Simulation summary

K2SrUTe4 in P2/m by r2SCAN+rVV10 → formation energy relative to the convex hull 8 meV/atom, crystal binding energy relative to isolated atoms 3.90 eV atom⁻¹, density 5.05 g/cm3
La2CoGa in Cmcm by r²SCAN → interband ε_2 at 3 eV 13, interband ε_2 at 5 eV 7.4